Computed values

BiHfTi₂ (P4/mmm) / HSE12s / elastic constant C13: 77.39 GPa / elastic constant C33: 198.7 GPa / elastic constant C44: 86.26 GPa / Poisson's ratio (Hill average): 0.276
Zn₅SSe₂Te₂ (R3m) / PBEsol / elastic constant C13: 35.08 GPa / elastic constant C33: 111.1 GPa / elastic constant C44: 23.32 GPa / Poisson's ratio (Hill average): 0.301 / longitudinal speed of sound in a polycrystal: 4.212 km/s / transverse speed of sound in a polycrystal: 2.246 km/s
InTi₂S (R3m) / PBEsol / elastic constant C13: 80.71 GPa / elastic constant C33: 185.4 GPa / elastic constant C44: 81.21 GPa / Poisson's ratio (Hill average): 0.258 / longitudinal speed of sound in a polycrystal: 5.782 km/s / transverse speed of sound in a polycrystal: 3.303 km/s
PtNb (P4/mmm) / PBEsol / elastic constant C13: 187.5 GPa / elastic constant C33: 438.6 GPa / elastic constant C44: 170.3 GPa / Poisson's ratio (Hill average): 0.287 / longitudinal speed of sound in a polycrystal: 5.331 km/s / transverse speed of sound in a polycrystal: 2.916 km/s